Computed values

compound; system; method; remark; result
a-Si3N4 surface (4.3 NH2 nm⁻², 4.3 NH nm⁻²); "loss peak (mostly the scissor of NH2 bonded to Si; the higher in wavenumber of 2 such) in the infrared difference spectrum (after less before, reacting groups only, field normal to the surface, 20 cm-1 line width) of the step N-H* + Hf(NMe2)4 → N-Hf(NMe2)3* + HNMe2, computational cell 1.2 nm² in area"; r²SCAN+rVV10; "such values missed their lab check in r2SCAN+rVV10; one small patch, and a learned potential made the glass; the product may have lower forms"; vibrational frequency in the harmonic approximation 1568 cm^-1
pristine Mo(110) slab; "band of the C-H stretch of CH3 bonded to N (the higher in wavenumber of 2 such; 2 modes per cell) at the reacting site before the step NMe2* + H* → HNMe2 (earlier: HNMe2 dissociates at a bond to H), computational cell 1.1 nm² in area"; rev-vdW-DF2; such values missed their lab check in r2SCAN+rVV10; intensity-weighted average harmonic wavenumber 2896 cm^-1